Computed values

crystal; symmetry; case; theory; remark; result
PtCd; P4/nmm; -; HISS+SOC; doubtful; mean Fermi velocity 7.897 10⁵ m/s
LiMg2Ni; P4/mmm, no. 123; same cell size and shape as Mg2PdNi; LDA; doubtful; mean Fermi velocity 6.523 10⁵ m/s
AuCu2Ag; Pmmm; -; r2SCAN; -; "mean Fermi velocity 10.90 10⁵ m/s; Drude plasma energy (mean over directions) 8.227 eV; resistivity times mean free path, ρλ (mean over directions) 8.560 10⁻¹⁶ Ω m²"
InAlZn2; P4/mmm; -; HSE06; doubtful; mean Fermi velocity 12.09 10⁵ m/s
AuSbSn; F-43m, no. 216; -; LDA; -; "mean Fermi velocity 7.021 10⁵ m/s; shear modulus (Hill average) 11.10 GPa; Young's modulus (Hill average) 31.84 GPa; elastic constant C11 113.6 GPa; elastic constant C12 64.80 GPa; elastic constant C44 6.13 GPa"
AuCuIn2; Amm2, no. 38; -; rev-vdW-DF2; doubtful; mean Fermi velocity 10.02 10⁵ m/s
HfMoRhTa; P4mm, no. 99; same cell size and shape as TaNbMoRh; HSEsol; doubtful; mean Fermi velocity 3.676 10⁵ m/s
InSb2Sn; Cmmm, no. 65; same cell size and shape as AuSnSb2; r2SCAN; doubtful; mean Fermi velocity 9.466 10⁵ m/s
AgIn2Pt; P4/mmm, no. 123; -; r2SCAN; doubtful; mean Fermi velocity 9.987 10⁵ m/s
IrSr2; Fm-3m, no. 225; -; rev-vdW-DF2; -; mean Fermi velocity 3.587 10⁵ m/s
L12 CrPt3; Pm-3m; -; v2-sregTM; doubtful; mean Fermi velocity 2.889 10⁵ m/s
AgPtZn2; P4/mmm, no. 123; -; r2SCAN+SOC; doubtful; mean Fermi velocity 9.859 10⁵ m/s
InAuAs2; P2/m; -; HSE06; doubtful; mean Fermi velocity 7.044 10⁵ m/s
AlInLaSr; P4mm, no. 99; -; HSE06; doubtful; mean Fermi velocity 5.717 10⁵ m/s
TiZnIn2; P4/mmm; on the lattice of ScZnIn2; PBEsol; doubtful; mean Fermi velocity 5.188 10⁵ m/s
Cu3Ru; P-6m2, no. 187; -; r2SCAN; doubtful; mean Fermi velocity 4.676 10⁵ m/s
B19 PtV; Pmma, no. 51; -; PBEsol; -; "mean Fermi velocity 3.295 10⁵ m/s; shear modulus (Hill average) 131.9 GPa; Young's modulus (Hill average) 339.7 GPa; Poisson's ratio (Hill average) 0.288; longitudinal speed of sound in a polycrystal 5.466 km/s; transverse speed of sound in a polycrystal 2.982 km/s"
NiP; Cmcm, no. 63; -; AM05; -; mean Fermi velocity 6.311 10⁵ m/s
SrCaAg2; P4/mmm; -; TPSS; doubtful: the k-mesh, or the interpolation on it, may be too coarse; mean Fermi velocity 5.033 10⁵ m/s
Pd2TaZn; P4/mmm, no. 123; -; r2SCAN; doubtful; mean Fermi velocity 5.775 10⁵ m/s
L12 GeNi3; Pm-3m, no. 221; -4.5% (111) biaxial strain, out-of-plane dimension fixed; LDA+SOC; -; mean Fermi velocity 1.590 10⁵ m/s
AgSn; P4/nmm, no. 129; -; WC; doubtful; mean Fermi velocity 9.492 10⁵ m/s
Ga2InSn; P4/mmm, no. 123; -; OFR2; doubtful; mean Fermi velocity 11.15 10⁵ m/s
AgTiZr2; P4/mmm, no. 123; same cell size and shape as Zr2TiCu; WC; doubtful; mean Fermi velocity 3.069 10⁵ m/s
Lu2NiRh; P4/mmm, no. 123; -; PBEsol; -; "mean Fermi velocity 5.473 10⁵ m/s; shear modulus (Hill average) 48.74 GPa; Young's modulus (Hill average) 128.7 GPa; elastic constant C11 181.7 GPa; elastic constant C12 84.19 GPa; elastic constant C13 91.16 GPa"
In; I4/mmm, no. 139; -; rSCAN; -; mean Fermi velocity 15.97 10⁵ m/s
Al2ZnZr; P4/mmm, no. 123; -; r2SCAN; doubtful; mean Fermi velocity 8.551 10⁵ m/s
AgAuInY; F-43m, no. 216; -; rSCAN; doubtful; mean Fermi velocity 7.975 10⁵ m/s
NiPt3; Pmmm, no. 47; same cell size and shape as NiCu3; BLYP; doubtful; mean Fermi velocity 3.613 10⁵ m/s
AgAl3; Pmmm; -; r2SCAN; doubtful; mean Fermi velocity 11.96 10⁵ m/s
In2Al; P4/mmm; -; r2SCAN; doubtful; mean Fermi velocity 9.962 10⁵ m/s
1T-SiTe2; -; same cell size and shape as AsTe2; r2SCAN+SOC; doubtful; mean Fermi velocity 6.853 10⁵ m/s